DFT results

[r2SCAN+SOC] Cu2Ir (Cmcm): formation energy from the elements = 0.13 eV atom⁻¹
[PBEsol] HgRh2O4 (Fd-3m): me* = 0.49 m_0